Crystal	Symmetry	Theory	Calculated least direct gap [eV]
vacancy-ordered double perovskite Tl2ZrCl6	Fm-3m	HSE	4.69
Ba2Se2S	I41md	HSE	1.56